Within HSE06, ordered In$_{0.5}$Ga$_{0.5}$BAs$_{2}$ (Amm2, no. 38) is found to have a computed energy gap of 0.68 eV. BeBiO$_{3}$ (R3, no. 146) was studied in r2SCAN, where its lowest zone-center optical phonon frequency (negative if imaginary) equals 59.09 cm-1, its ⟨ε$_{∞}$⟩ equals 5.712 and its directionally averaged long-wavelength refractive index equals 2.390.